HSE06 on r2SCAN geometries run on Sr atom dissolved interstitially in amorphous AlN, charge state q = +2, arithmetic mean over cells (remark: not checked against measurements; a learned potential made the glass; a lower path may be missing) finished: E_m (10 Å, from lowest-energy site) = 4.25 eV
r2SCAN meta-GGA run on an extra Ir atom in amorphous La2O3, charge +1, mean over cells (remark: not checked against measurements; a learned potential made the glass; the glass settles at the lowest site, which raises the barrier) finished: E_m (10 Å, from lowest-energy site) = 4.11 eV
PBEsol on r2SCAN geometries run on additional germanium atom in an amorphous SiOCN matrix containing 11% hydrogen, charge state q = 0, arithmetic mean over cells (remark: not checked against measurements; the glass is a bond-switching model; a lower path may be missing) finished: E_m (10 Å, from lowest-energy site) = 2.54 eV
r2SCAN meta-GGA run on Ir atom dissolved interstitially in amorphous La2Hf2O7, charge state q = +1, arithmetic mean over cells (remark: not checked against measurements; a learned potential made the glass; a lower path may be missing) finished: E_m (10 Å, from lowest-energy site) = 2.69 eV
PBEsol on r2SCAN geometries run on extra titanium atom in amorphous SiOₓ where x = 1.5, charge state q = +1, arithmetic mean over cells (remark: not checked against measurements; the glass is a bond-switching model; charge or spin leaves the guest in some cells; an electronic state is unsure) finished: E_m (10 Å, from lowest-energy site) = 1.80 eV
PBEsol on r2SCAN geometries run on Mg atom dissolved interstitially in amorphous SnO2, charge state q = +2, arithmetic mean over cells (remark: not checked against measurements; a learned potential made the glass) finished: E_m (10 Å, from lowest-energy site) = 2.73 eV
HSE06 on r2SCAN geometries run on Mg atom dissolved interstitially in amorphous La2O3, charge state q = +2, arithmetic mean over cells (remark: not checked against measurements; a learned potential made the glass; may be too low, as a lower state was found; a lower path may be missing) finished: E_m (10 Å, from lowest-energy site) = 3.31 eV
PBEsol on r2SCAN geometries run on extra Ir atom in porous organosilicate glass (SiCOH) with two methyl groups to three Si, charge state q = +1, arithmetic mean over cells (remark: not checked against measurements; the glass is a bond-switching model; a lower path may be missing; a saddle is unconfirmed) finished: E_m (10 Å, from lowest-energy site) = 3.40 eV
r2SCAN meta-GGA run on an extra Ni atom in amorphous As2Se3, charge +1, mean over cells (remark: this method missed its lab check; a learned potential made the glass; the guest binds to a flaw of the glass in some cells; a lower path may be missing) finished: E_m (10 Å, from lowest-energy site) = 0.98 eV
HSE06 on r2SCAN geometries run on an extra Sn atom in amorphous Ta3N5, charge +4, mean over cells (remark: not checked against measurements; a learned potential made the glass) finished: E_m (10 Å, from lowest-energy site) = 5.20 eV
PBEsol on r2SCAN geometries run on Ir atom dissolved interstitially in amorphous TiSi2O6, charge state q = 0, arithmetic mean over cells (remark: not checked against measurements; a learned potential made the glass) finished: E_m (10 Å, from lowest-energy site) = 2.02 eV
r2SCAN+rVV10 on r2SCAN geometries run on Mo atom dissolved interstitially in amorphous ZrSiO4, charge state q = 0, arithmetic mean over cells (remark: not checked against measurements; a learned potential made the glass; charge or spin leaves the guest in some cells) finished: E_m (10 Å, from lowest-energy site) = 2.29 eV
r2SCAN meta-GGA run on an extra Rh atom in amorphous MgSiO3, charge +1, mean over cells (remark: not checked against measurements; a learned potential made the glass; the glass settles at the lowest site, which raises the barrier) finished: E_m (10 Å, from lowest-energy site) = 2.40 eV
DD-PBE0 on r2SCAN geometries run on Ge atom dissolved interstitially in amorphous AlN, charge state q = 0, arithmetic mean over cells (remark: not checked against measurements; a learned potential made the glass; a lower path may be missing) finished: E_m (10 Å, from lowest-energy site) = 4.36 eV
r2SCAN+rVV10 on r2SCAN geometries run on extra Y atom in amorphous sp²-bonded BN, charge state q = +1, arithmetic mean over cells (remark: not checked against measurements; the glass is a bond-switching model; may be too low, as a lower state was found; a lower path may be missing; the glass settles at the lowest site, which raises the barrier) finished: E_m (10 Å, from lowest-energy site) = 3.76 eV
r2SCAN+rVV10 on r2SCAN geometries run on Ir atom dissolved interstitially in amorphous GeS2, charge state q = +1, arithmetic mean over cells (remark: not checked against measurements; a learned potential made the glass; the guest binds to a flaw of the glass in some cells; a lower path may be missing) finished: E_m (10 Å, from lowest-energy site) = 2.87 eV
r2SCAN+rVV10 on r2SCAN geometries run on extra Ti atom in porous organosilicate glass (SiCOH) with two methyl groups to three Si, charge state q = +1, arithmetic mean over cells (remark: not checked against measurements; the glass is a bond-switching model; a lower path may be missing; an electronic state is unsure) finished: E_m (10 Å, from lowest-energy site) = 1.86 eV
r2SCAN meta-GGA run on Mn atom dissolved interstitially in amorphous Si2N2O, charge state q = +1, arithmetic mean over cells (remark: not checked against measurements; a learned potential made the glass; the guest binds to a flaw of the glass in some cells; may be too low, as a lower state was found; a lower path may be missing) finished: E_m (10 Å, from lowest-energy site) = 2.04 eV
r2SCAN meta-GGA run on an extra Mo atom in amorphous Na2Si2O5, charge 0, mean over cells (remark: not checked against measurements; a learned potential made the glass; a lower path may be missing; a saddle is unconfirmed; an electronic state is unsure) finished: E_m (10 Å, from lowest-energy site) = 3.87 eV
HSE06 on r2SCAN geometries run on an extra Sc atom in hydrogenated amorphous silicon carbide (SiC:H) with 42% H, charge +1, mean over cells (remark: not checked against measurements; the glass is a bond-switching model; a lower path may be missing) finished: E_m (10 Å, from lowest-energy site) = 3.11 eV
r2SCAN meta-GGA run on Rh atom dissolved interstitially in amorphous ZrSiO4, charge state q = +1, arithmetic mean over cells (remark: not checked against measurements; a learned potential made the glass) finished: E_m (10 Å, from lowest-energy site) = 1.89 eV
r2SCAN+rVV10 on r2SCAN geometries run on Ni atom dissolved interstitially in amorphous ZrO2, charge state q = 0, arithmetic mean over cells (remark: not checked against measurements; a learned potential made the glass) finished: E_m (10 Å, from lowest-energy site) = 1.84 eV
PBEsol on r2SCAN geometries run on an extra Ta atom in organosilicate glass (SiCOH) with two methyl groups to three Si, charge 0, mean over cells (remark: not checked against measurements; the glass is a bond-switching model; a saddle is unconfirmed; a lower path may be missing; an electronic state is unsure; charge or spin leaves the guest in some cells) finished: E_m (10 Å, from lowest-energy site) = 5.70 eV
DD-PBE0 on r2SCAN geometries run on Mg atom dissolved interstitially in amorphous Ta3N5, charge state q = +2, arithmetic mean over cells (remark: not checked against measurements; a learned potential made the glass) finished: E_m (10 Å, from lowest-energy site) = 3.18 eV
PBEsol on r2SCAN geometries run on Ni atom dissolved interstitially in amorphous LaAlO3, charge state q = 0, arithmetic mean over cells (remark: not checked against measurements; a learned potential made the glass) finished: E_m (10 Å, from lowest-energy site) = 1.71 eV
DD-PBE0 on r2SCAN geometries run on single Au impurity atom in fluorosilicate glass (FSG) (SiOF) with 7% F, charge state q = 0, arithmetic mean over cells (remark: not checked against measurements; the glass is a bond-switching model) finished: E_m (10 Å, from lowest-energy site) = 0.98 eV
r2SCAN meta-GGA run on Co atom dissolved interstitially in amorphous SnO2, charge state q = +3, arithmetic mean over cells (remark: not checked against measurements; a learned potential made the glass; a lower path may be missing) finished: E_m (10 Å, from lowest-energy site) = 2.75 eV
r2SCAN meta-GGA run on Ni atom dissolved interstitially in amorphous Ta2O5, charge state q = +2, arithmetic mean over cells (remark: not checked against measurements; a learned potential made the glass) finished: E_m (10 Å, from lowest-energy site) = 1.51 eV
r2SCAN meta-GGA run on an extra Ti atom in organosilicate glass (SiCOH) with one methyl group to each Si, charge 0, mean over cells (remark: not checked against measurements; the glass is a bond-switching model; a saddle is unconfirmed; an electronic state is unsure; a lower path may be missing; charge or spin leaves the guest in some cells) finished: E_m (10 Å, from lowest-energy site) = 4.12 eV
HSE06 on r2SCAN geometries run on Ag atom dissolved interstitially in amorphous TiO2, charge state q = +1, arithmetic mean over cells (remark: not checked against measurements; a learned potential made the glass; a lower path may be missing) finished: E_m (10 Å, from lowest-energy site) = 1.73 eV
PBEsol on r2SCAN geometries run on Si-rich a-SiN:H (13% H) containing one added Cu atom, charge state q = +1, arithmetic mean over cells (remark: not checked against measurements; the glass is a bond-switching model; a lower path may be missing) finished: E_m (10 Å, from lowest-energy site) = 1.37 eV
r2SCAN meta-GGA run on interstitial Hf impurity in hydrogenated silicon nitride dielectric (amorphous SiN:H, [H] = 20 at.%), charge state q = 0, arithmetic mean over cells (remark: not checked against measurements; the glass is a bond-switching model; a saddle is unconfirmed; a lower path may be missing; charge or spin leaves the guest in some cells; an electronic state is unsure; the glass settles at the lowest site, which raises the barrier) finished: E_m (10 Å, from lowest-energy site) = 6.43 eV